Calculated properties

alpha-Al2O3 in R-3c, magnesium–nitrogen defect pair (MgAl–NO), charge +3, spin 1/2, about C1 symmetry, nucleus: Al with 5 O at 1.73 to 1.92 Å, 2.34 Å from the atom with the most spin | r²SCAN on HSE06 geometries | quadrupole coupling eQVzz/h of ²⁷Al: -5.15 MHz | net spin on the atom (in its Voronoi cell): 0.009 electrons
wurtzite AlN in P63mc, silicon–titanium defect pair (SiAl–TiAl), charge +1, spin 1/2, about C1 symmetry, nucleus: Al with 4 N at 1.88 to 1.89 Å, 3.14 Å from the atom with the most spin | PBEsol on HSE06 geometries | quadrupole coupling eQVzz/h of ²⁷Al: -1.83 MHz | net spin on the atom (in its Voronoi cell): 0.003 electrons